HSE06 hybrid DFT predicts that Ag4Zr2Se3S3 in Cm has an electron band mass of 0.86 m₀.

HLE16 gives BaGaTaO₅ in C2/c an electron band mass of 1.03 m₀.

PET-OMat-S (machine-learned potential) gives GaAl₂N₂As in I-4m2 a volume of 14.5 Å³/atom.

MS2 gives Al₂RuPd in Fm-3m (fixed Hf₂RuPd cell) a DOS near E_F (about ±0.2 eV) of 0.497 states/eV per atom.